DFT results

wurtzite AlN, Si–Sc defect pair (SiAl–ScAl), charge -1, atom: Sc with 4 N at 2.05 to 2.16 Å and 1 Si at 2.59 Å, part of the defect; PBEsol ΔSCF on r2SCAN geometries (remark: such values missed their lab check, which had only other elements); Sc 2p core-level binding energy shift relative to substitutional Sc on the Al site in charge state 0: -1.53 eV
HfZrO4 (Pc), La on Zr's site next to Sc on Hf's site, polar orthorhombic phase, Hf and Zr in alternate (001) planes, charge 0, atom: Sc with 7 O at 2.01 to 2.31 Å, part of the defect; PBEsol ΔSCF on r2SCAN geometries (remark: such values missed their lab check, which had only other elements); Sc 2p core-level binding energy shift relative to substitutional Sc on the Hf site in charge state -1: 0.07 eV